r2SCAN+rVV10 gives rhombohedral Tl3Er3ZrSe8 [R-3m] an electron effective mass of 0.79 m_e. r2SCAN+rVV10 gives C3H11AlOSi [C2/c] an electron effective mass of 0.98 m_e. r2SCAN+rVV10 predicts that monoclinic Ba4Si3Br2 [P21/c] has an electron effective mass of 2.60 m_e. r2SCAN+rVV10 predicts that Ba2SrCaS4 [P2/m] has an electron effective mass of 0.47 m_e. r2SCAN+rVV10 gives trigonal Cs2HoLuS4 [P-3m1] an electron effective mass of 0.48 m_e. DFT-r2SCAN gives trigonal KLiSeF6 [P312] an electron effective mass of 1.90 m_e. DFT-r2SCAN gives rhombohedral Cs2PtPa3O12 [R-3m] an electron effective mass of 4.00 m_e. r2SCAN+rVV10 predicts that monoclinic Rb2PuI4Br2 [C2/m] has an electron effective mass of 40.00 m_e. r2SCAN+rVV10 gives monoclinic C3H2AgN3O3 [P21/c] an electron effective mass of 2.90 m_e. DFT-r2SCAN predicts that Gd2S3-type Sc2O3 has an electron effective mass of 0.88 m_e. r2SCAN+U gives trigonal BaV2F6 [P-31m] an electron effective mass of 0.57 m_e. r2SCAN+U predicts that trigonal RbSrUBr6 [P-31c] has an electron effective mass of 18.00 m_e.